Calculated properties

According to r²SCAN and r²SCAN+rVV10, Ca4BiSbO (space group I4mm, tetragonal) has an ordinary index of refraction n_o (E ⊥ c) of 2.894 and a refractive index for light polarized along the c axis of 2.781.

According to r2SCAN, Y2AgAuO4 (space group P-6m2, hexagonal) has an ordinary index of refraction n_o (E ⊥ c) of 2.236 and a refractive index for light polarized along the c axis of 2.149.

At the r2SCAN level, BaSrW2O8 (space group I-4m2, tetragonal) shows an ordinary index of refraction n_o (E ⊥ c) of 1.676 and a refractive index for light polarized along the c axis of 1.765.

At the r²SCAN and r²SCAN+rVV10 level, BGGSe (space group P1, triclinic) shows a refractive index for light polarized at θ = 48° from z and φ = −119° from x of 2.525, a refractive index for light polarized at θ = 82° from z and φ = 144° from x of 2.547 and a refractive index for light polarized at θ = 43° from z and φ = 46° from x of 2.637.

According to r2SCAN, BaSr2CaSb2O (space group I4mm, tetragonal) has an ordinary index of refraction n_o (E ⊥ c) of 2.768 and a refractive index for light polarized along the c axis of 2.691.

At the r2SCAN level, CaAgSb (space group P6_3mc, hexagonal) shows an ordinary index of refraction n_o (E ⊥ c) of 3.711 and a refractive index for light polarized along the c axis of 3.690.

According to r2SCAN, BeCdGe2P4 (space group I-4, tetragonal) has an ordinary index of refraction n_o (E ⊥ c) of 3.203 and a refractive index for light polarized along the c axis of 3.263.

At the r²SCAN and r²SCAN+rVV10 level, TlNbOBr4 (space group C2, monoclinic) shows a refractive index for light polarized at θ = 71° from z and φ = 0° from x of 2.152, a refractive index n_b (E ∥ b) of 2.188 and a refractive index for light polarized at θ = 19° from z and φ = 180° from x of 2.496.

At the r2SCAN level, BiMg2ScO6 (space group R3, rhombohedral) shows an ordinary index of refraction n_o (E ⊥ c) of 2.098 and a refractive index for light polarized along the c axis of 2.075.

At the r2SCAN level, CdSiAsP (space group I2_12_12_1, orthorhombic) shows a refractive index n_a (E ∥ a) of 3.234, a refractive index n_b (E ∥ b) of 3.244 and a refractive index for light polarized along the c axis of 3.209.

At the r²SCAN and r²SCAN+rVV10 level, AsOF (space group P21) shows a refractive index for light polarized at θ = 75° from z and φ = 0° from x of 1.623, a refractive index for light polarized along the c axis of 1.685 and a refractive index n_b (E ∥ b) of 1.778.

According to r²SCAN and r²SCAN+rVV10, Mg2Cd3TeS4 (space group I-4m2, tetragonal) has an ordinary index of refraction n_o (E ⊥ c) of 2.291 and a refractive index for light polarized along the c axis of 2.246.

At the r²SCAN and r²SCAN+rVV10 level, Cd4ZnTe5 (space group R3m) shows an ordinary index of refraction n_o (E ⊥ c) of 2.755 and a refractive index for light polarized along the c axis of 2.763.

According to r2SCAN, MgCd2ZnSe4 (space group I-4, tetragonal) has an ordinary index of refraction n_o (E ⊥ c) of 2.407 and a refractive index for light polarized along the c axis of 2.388.

According to r2SCAN, LiGa(NH2)4 (space group P21) has a refractive index for light polarized at θ = 36° from z and φ = 180° from x of 1.615, a refractive index n_b (E ∥ b) of 1.645 and a refractive index for light polarized at θ = 54° from z and φ = 0° from x of 1.648.

At the r2SCAN level, MgHgZn2Se4 (space group I-42m, tetragonal) shows an ordinary index of refraction n_o (E ⊥ c) of 2.544 and a refractive index for light polarized along the c axis of 2.558.